## CaMn2O6 in C2/m
r2SCAN+U results
electrons per atom (filled shells, Mn 3d): 4.8
band centre from the valence band top (filled shells, Mn 3d): -3.73 eV
electrons per atom (filled shells, O 2p): 4.8
band centre from the valence band top (filled shells, O 2p): -2.63 eV

## Cu3Ir4O12 in Im-3
r2SCAN+U results
electrons per atom (filled shells, Cu 3d): 9.3
band centre from the Fermi level (filled shells, Cu 3d): -3.83 eV
electrons per atom (filled shells, Ir 5d): 6.6
band centre from the Fermi level (filled shells, Ir 5d): -3.92 eV
electrons per atom (filled shells, O 2p): 4.9
band centre from the Fermi level (filled shells, O 2p): -4.66 eV

## Sc3CuAl3Sn2 in #189
r2SCAN meta-GGA results
electrons per atom (filled shells, Sc 3d): 1.9
band centre from the Fermi level (filled shells, Sc 3d): -1.94 eV
electrons per atom (filled shells, Cu 3d): 9.7
band centre from the Fermi level (filled shells, Cu 3d): -4.04 eV
electrons per atom (filled shells, Al 3p): 2.4
band centre from the Fermi level (filled shells, Al 3p): -3.66 eV

## ScMgAl in #194
r2SCAN meta-GGA results
electrons per atom (filled shells, Sc 3d): 2.1
band centre from the Fermi level (filled shells, Sc 3d): -1.47 eV
electrons per atom (filled shells, Al 3p): 3.0
band centre from the Fermi level (filled shells, Al 3p): -2.09 eV